Computed values

When the band of the bend of OH bonded to Si (mixed with the Si-O stretch of OH bonded to Si; one mode per cell) at the reacting site before the step O-MoCl4* + SiH4 → O-MoHCl3* + SiH3Cl (earlier: MoCl5 binds at O-H and loses Cl as HCl) on α-cristobalite SiO<sub>2</sub>(101) surface with 4.9 single silanol groups per nm² (A<sub>cell</sub> = 1.6 nm²) is calculated with r2SCAN+rVV10 (remark: not checked against measurements), the surface-normal component of the infrared intensity per cell is 5.4 km/mol.